Ca2H2O (space group P-3m1); HSE06+D3; calculated band gap: 3.14 eV
PbCeThO6 (space group Imm2); HSE06; calculated band gap: 1.85 eV
YInSb2O8 (space group P2/c); an optimally tuned hybrid with spin-orbit coupling; calculated band gap: 4.51 eV
CsGeF3 (space group R3m); DD-r2SCANH with spin-orbit coupling; calculated band gap: 7.10 eV
K3Sc2V3O12 (space group Ia-3d); PBEsol; calculated band gap: 3.24 eV
CsGeI3 (space group R3m); an optimally tuned hybrid with spin-orbit coupling; calculated band gap: 1.27 eV [experiment: band gap = 1.63 eV]
Ag2HgBr4 (space group I-4); TASK; calculated band gap: 2.26 eV
ScNiAs (space group P-62m); HSE06; calculated band gap: 0.00 eV